Simulation summary

[DFT-PBEsol] a single Ta adatom on Ru(0001) under 1.5% of biaxial compression (remark: the same calculation in r2SCAN+rVV10 missed its lab check on metal adatoms): adsorption energy from the free atom (negative if bound) = -8.499 eV